Mo-O bond breaking by F⁻(aq) in MoO3 modeled as a MoO2(OH)-OMoO2OH cluster, 3 added explicit waters, c(etchant) = 1 mol/L, via initial addition of the new group to the metal / ωB97M-V/C-PCM//B3LYP-D4 (remark: this method missed its lab check; the change with temperature is unreliable; the vibrations don't confirm a saddle; the metal has fewer neighbors than in many solids, so may react far more easily than its film; the metal may hold too few waters; ωB97M-V's barriers on metals are below measured ones; forms with a further bridge, which can be much lower, were left out) / log10 of the reaction rate per bond in 1/s from the Eyring equation at 80 °C with 1 M etchant: 7.3
Au adatom on Pt(111) / RPBE (remark: the same calculation in r2SCAN+rVV10 missed its lab check on barriers) / adatom migration barrier for hopping in the most favorable direction: 0.171 eV